tetragonal NpAu₂Ge₂ in I4/mmm, no. 139
functional: DFT-r2SCAN
maximum on-site magnetic moment: 3.95 μB
magnetic polarization J: 0.00 T
magnitude of the spin polarisation of the Fermi-level density of states: 0.0 %
energy change from FM to the most stable non-FM ordering: -15 meV per magnetic atom

orthorhombic Fr₂PoSe₄ in Cmcm, no. 63
functional: r2SCAN+rVV10
magnetization M: 0.00 μB per atom

triclinic ordered In₀.₅Al₁.₅Te₃ in P1, no. 1
functional: DFT-HSE06
calculated smallest valence-to-conduction band separation at the same k-point: 1.79 eV
crystal density: 4.73 g/cm^3

orthorhombic Au₂HgP₂ in Cmcm, no. 63
functional: r2SCAN+rVV10
bulk modulus B0: 87 GPa